Calculated properties

* TaNb2CN2 in Immm: rev-vdW-DF2 (remark: doubtful: it includes the strain energy of another functional's geometry) energy of formation -1.06 eV/atom
* Sb3As in R-3m, As_i⁰ defect, +1.5% biaxial (0001) strain, 32-atom supercell, As-rich conditions: PBE (remark: doubtful) defect formation energy 1.40 eV
* tetragonal AgInS2, Zn_Ag defect, substitution level 1/8: r2SCAN substitution energy -0.11 eV
* Ti4C3N in Pm-3m, O_N defect, substitution level 1/4: LAK density of states within about 0.4 eV of the Fermi level 0.234 states/eV per atom
* NbWSi4 in C2/m, (100) surface, 12.0 Å film: PBEsol surface energy 2.38 J/m2
* RhAsI in P3m1, atomically thin sheet, 1-layer: PBE+D3(BJ) cleavage energy 0.81 J/m2
* ScInN2 in P4/mmm, (110) slab, slab thickness = 9.1 Å: PBE0 (remark: doubtful: the step to a band edge, which was taken from another method's bands, may not hold here) ionization energy 4.52 eV
* HfTiO4 in Cm, N_O defect (next to 1 Hf and 2 Ti), doped with 12.5% nitrogen: PBE0 theoretical gap between filled and empty levels 2.995 eV, net spin moment of the cell 1 μB, largest spin moment on one atom 0.567 μB
* rock-salt YSb in Fm-3m, (001) surface, 9.2 Å film: PBEsol density of states within about 0.2 eV of the Fermi level 0.133 states/eV per atom
* Zr, (11-20) thin film, ca. 8 Å thick, outermost zirconium exchanged for scandium: PBEsol mean distance to the nearest neighbour 3.014 Å, height between the outermost atoms 6.313 Å, distance from a replaced site to the nearest atom of the rest of the film 3.013 Å
* orthorhombic NiGe in Pnma, (001) surface, 5.7 Å film: PBEsol density of states within about 0.2 eV of the Fermi level 0.512 states/eV per atom
* CoWP in Pnma, (001) slab, slab thickness = 13.4 Å: PBEsol work function 4.41 eV